First-principles data

We ran DFT (PBE) on TaWRh6 (P4/mmm) (on the lattice of TaWCo6) and found that its density of states N(E) averaged over approximately EF ± 0.2 eV is 0.420 states/eV per atom.
When α-nickel sulphide (P6_3/mmc) (initial space group P63mc) is calculated with RPBE, the density of states N(E) averaged over approximately EF ± 0.2 eV is 0.685 states/eV per atom and the average vF is 3.238 10⁵ m/s.
We ran DFT (PBEsol) on rhombohedral SnGe3 (R3m) (+2% uniaxial deformation along [0001], cell otherwise fixed) and found that its density of states N(E) averaged over approximately EF ± 0.2 eV is 0.076 states/eV per atom, its E(ε) − E(0) is 3.589 meV per atom and its uniaxial tensile stress (negative in compression) is 2.307 GPa.
We ran DFT (LDA) on orthorhombic Ag3Cu2NiAl2 (Amm2) and found that its density of states N(E) averaged over approximately EF ± 0.2 eV is 0.344 states/eV per atom.